First-principles data

neutral Re atom interacting with a neutral Pt atom in vacuum, lowest electronic state found, relative to the separate atoms by scalar-relativistic MP2 (remark: not checked against measurements; lacks spin-orbit coupling, which matters here) -> pair potential V(r) at r = 1.8 Å 2.159 eV, pair potential V(r) at r = 2 Å -2.194 eV